When orthorhombic tridymite (silica) in C2221, #20 is calculated with HSE06@PBE, the calculated VBM–CBM gap is 7.4 eV. Experiment gives SiO2 (amorphous, fused silica) a band gap of 9.0 eV (298 K).
We ran GGA-PBE on Nb2TaC3(001) in Immm, #71 (4.8 Å thick) and found that its calculated VBM–CBM gap is 0.0 eV.